Calculated properties

| crystal | case | functional | zero-point vibrational energy [eV] |
|---|---|---|---|
| gaseous BEt2Cl | name: chlorodiethylborane | ωB97X-D3(BJ) | 3.722 |